Simulation summary

| Formula | Symmetry | Case | Theory | Result |
|---|---|---|---|---|
| LaRu₂Ga₂B | P4/mmm, no. 123 | substitutional Li on the Ga site, 1 in 8 | r²SCAN+SOC | electronic DOS in a window of about ±0.4 eV centered on the Fermi energy 0.383 states/eV per atom |
| (101)-oriented RuIr₅Ga₄ surface | P4/mmm, no. 123 | 11.2 Å film | DFT (PBEsol) | surface energy per unit area 2.2 J/m^2 |